Task: estimate the r²SCAN-D4//ωB97X-D3(BJ) result for gaseous GeF2(NH2)2 (name: diaminodifluorogermane) (remark: not checked against measurements).
Answer: vertical ionization energy 10.23 eV, adiabatic ionization energy 9.64 eV, adiabatic electron affinity 0.31 eV and anion vertical detachment energy 2.39 eV

Task: estimate the r2SCAN result for an O atom (bonded to 2 In and 1 Ga; 3.51 Å from the defect) at interstitial H (charge +1; as a hydroxyl; nearest metals In at 2.7 Å, In at 2.7 Å, Ga at 2.8 Å, In at 2.8 Å and In at 2.9 Å) in a-In-Ga-O (cation ratio In:Ga = 1:1) (remark: such values missed their lab check; a learned potential made the glass; includes a lasting rearrangement of the glass).
Answer: quadrupole coupling C_Q of ¹⁷O 5.39 MHz and field-gradient asymmetry η 0.13